With detailed balance with unit sticking on optB88-vdW//rev-vdW-DF2, we obtain for Si-terminated hexagonal MoSi<sub>2</sub>(10-11) with adsorbed NH<sub>3</sub> (remark: the same calculation in rev-vdW-DF2 missed its lab check on binding energies) a log10 of the desorption rate constant in s⁻¹ (200 °C) of 7.3, a log10 of the desorption rate constant in s⁻¹ (300 °C) of 8.8 and a log10 of the desorption rate constant in s⁻¹ (400 °C) of 9.8. With detailed balance with unit sticking on rev-vdW-DF2, we obtain for the HN(CH<sub>3</sub>)<sub>2</sub> adsorbate on the Al/Sc-terminated Al<sub>3</sub>Sc(111) facet (remark: this method missed its lab check on binding energies) a log10 of the desorption rate constant in s⁻¹ (200 °C) of 5.3, a log10 of the desorption rate constant in s⁻¹ (300 °C) of 7.2 and a log10 of the desorption rate constant in s⁻¹ (400 °C) of 8.5. Calculations on the Si-terminated C49-TiSi<sub>2</sub>(021) slab (cell edges a < c < b) with adsorbed SiH<sub>4</sub> with detailed balance with unit sticking on r2SCAN+rVV10//rev-vdW-DF2 (remark: the same calculation in rev-vdW-DF2 missed its lab check on binding energies) yield a log10 of the desorption rate constant in s⁻¹ (200 °C) of 13.2, a log10 of the desorption rate constant in s⁻¹ (300 °C) of 13.4 and a log10 of the desorption rate constant in s⁻¹ (400 °C) of 13.6. Calculations on BF3 adsorbed on Rh(111) with detailed balance with unit sticking on optB88-vdW//rev-vdW-DF2 (remark: the same calculation in rev-vdW-DF2 missed its lab check on binding energies) yield a log10 of the desorption rate constant in s⁻¹ (200 °C) of 12.0, a log10 of the desorption rate constant in s⁻¹ (300 °C) of 12.3 and a log10 of the desorption rate constant in s⁻¹ (400 °C) of 12.5. Calculations on EtCpH adsorbed on Ru(10-15) (EtCpH: 1-ethylcyclopentadiene) with detailed balance with unit sticking on optB88-vdW//rev-vdW-DF2 (remark: the same calculation in rev-vdW-DF2 missed its lab check on binding energies) yield a log10 of the desorption rate constant in s⁻¹ (200 °C) of -12.7, a log10 of the desorption rate constant in s⁻¹ (300 °C) of -7.2 and a log10 of the desorption rate constant in s⁻¹ (400 °C) of -3.4. Calculations on H<sub>2</sub>/Mo(110) with detailed balance with unit sticking on rev-vdW-DF2 (remark: this method missed its lab check on binding energies) yield a log10 of the desorption rate constant in s⁻¹ (200 °C) of 10.5, a log10 of the desorption rate constant in s⁻¹ (300 °C) of 11.1 and a log10 of the desorption rate constant in s⁻¹ (400 °C) of 11.6. With detailed balance with unit sticking on optB88-vdW//rev-vdW-DF2, we obtain for MoF<sub>3</sub> adsorbed on the Si-terminated Mo<sub>3</sub>Si(110) surface (remark: the same calculation in rev-vdW-DF2 missed its lab check on binding energies) a log10 of the desorption rate constant in s⁻¹ (200 °C) of -20.7, a log10 of the desorption rate constant in s⁻¹ (300 °C) of -14.0 and a log10 of the desorption rate constant in s⁻¹ (400 °C) of -9.3. Calculations on the H<sub>2</sub>O adsorbate on the Al/Rh-terminated RhAl(110) facet with detailed balance with unit sticking on rev-vdW-DF2 (remark: this method missed its lab check on binding energies) yield a log10 of the desorption rate constant in s⁻¹ (200 °C) of 10.1, a log10 of the desorption rate constant in s⁻¹ (300 °C) of 10.9 and a log10 of the desorption rate constant in s⁻¹ (400 °C) of 11.4. With detailed balance with unit sticking on rev-vdW-DF2, we obtain for HCN adsorbed on Si-terminated ZrSi2(021) (axes c < a < b) (remark: this method missed its lab check on binding energies) a log10 of the desorption rate constant in s⁻¹ (200 °C) of -1.5, a log10 of the desorption rate constant in s⁻¹ (300 °C) of 1.7 and a log10 of the desorption rate constant in s⁻¹ (400 °C) of 4.0. With detailed balance with unit sticking on rev-vdW-DF2, we obtain for Ni(dmap)2 adsorbed on Al/Ni-terminated NiAl(110) (dmap: 1-dimethylamino-2-propoxide) (remark: this method missed its lab check on binding energies) a log10 of the desorption rate constant in s⁻¹ (200 °C) of -3.3, a log10 of the desorption rate constant in s⁻¹ (300 °C) of 0.3 and a log10 of the desorption rate constant in s⁻¹ (400 °C) of 2.8. Calculations on the Al(C<sub>2</sub>H<sub>5</sub>)<sub>2</sub>F adsorbate on the Al/Co-terminated CoAl(110) facet with detailed balance with unit sticking on optB88-vdW//rev-vdW-DF2 (remark: the same calculation in rev-vdW-DF2 missed its lab check on binding energies; some starts fell apart, so it may be short-lived) yield a log10 of the desorption rate constant in s⁻¹ (200 °C) of 0.5, a log10 of the desorption rate constant in s⁻¹ (300 °C) of 3.7 and a log10 of the desorption rate constant in s⁻¹ (400 °C) of 5.9. Calculations on Ir(111) with adsorbed cyclo-C(CH<sub>2</sub>)CHCHCHCH with detailed balance with unit sticking on RPBE//rev-vdW-DF2 (remark: the same calculation in rev-vdW-DF2 missed its lab check on binding energies) yield a log10 of the desorption rate constant in s⁻¹ (200 °C) of -1.1, a log10 of the desorption rate constant in s⁻¹ (300 °C) of 2.4 and a log10 of the desorption rate constant in s⁻¹ (400 °C) of 4.9. With detailed balance with unit sticking on rev-vdW-DF2, we obtain for Al(CH3CH(CH2)CH3)2I adsorbed on Al-terminated θ-CuAl2(001) (remark: this method missed its lab check on binding energies) a log10 of the desorption rate constant in s⁻¹ (200 °C) of 0.7, a log10 of the desorption rate constant in s⁻¹ (300 °C) of 3.8 and a log10 of the desorption rate constant in s⁻¹ (400 °C) of 5.9. Calculations on WO<sub>2</sub>F/W(110) with detailed balance with unit sticking on optB88-vdW//rev-vdW-DF2 (remark: the same calculation in rev-vdW-DF2 missed its lab check on binding energies) yield a log10 of the desorption rate constant in s⁻¹ (200 °C) of -35.7, a log10 of the desorption rate constant in s⁻¹ (300 °C) of -26.2 and a log10 of the desorption rate constant in s⁻¹ (400 °C) of -19.6. With detailed balance with unit sticking on r2SCAN+rVV10//rev-vdW-DF2, we obtain for CH2CCH2 adsorbed on Ni-terminated δ-Ni2Si(100) (axes b < a < c) (remark: the same calculation in rev-vdW-DF2 missed its lab check on binding energies) a log10 of the desorption rate constant in s⁻¹ (200 °C) of -3.0, a log10 of the desorption rate constant in s⁻¹ (300 °C) of 0.5 and a log10 of the desorption rate constant in s⁻¹ (400 °C) of 2.9. Calculations on CH<sub>3</sub>I on the γ-TiAl(110) surface terminated by Al with detailed balance with unit sticking on optB88-vdW//rev-vdW-DF2 (remark: the same calculation in rev-vdW-DF2 missed its lab check on binding energies) yield a log10 of the desorption rate constant in s⁻¹ (200 °C) of 10.5, a log10 of the desorption rate constant in s⁻¹ (300 °C) of 11.1 and a log10 of the desorption rate constant in s⁻¹ (400 °C) of 11.6.